DFT results

Crystal  Case  Functional  Remark  net energy change of the relaxed slab plus any departed species at rest, relative to the pristine slab and the free projectile [eV]
clean Si(100) surface with the p(2×2) buckled-dimer reconstruction  one impact of a neutral 50 eV Ar atom, incident at 75° from the normal, on a line that passes 0.90 Å from Si at the top and 1.96 Å from Si 0.7 Å below the top, slab at 0 K  PBEsol on r2SCAN geometries  not checked against measurements; one trajectory, not a mean; too near zero to tell its sign  -0.13